Simulation summary

At the PBEsol level, BaZrP2O8 (P-3m1) shows a mean atomic volume of 15 Å³/atom.